Computed values

cobalt aluminum selenide (CoAl<sub>2</sub>Se<sub>4</sub>) in Pna2<sub>1</sub> was studied in r2SCAN+rVV10, where its atomic volume equals 23.7 Å^3/atom.

Within r2SCAN, Sr9LaNi5O20 in Cmmm is found to have an atomic volume of 12.7 Å^3/atom.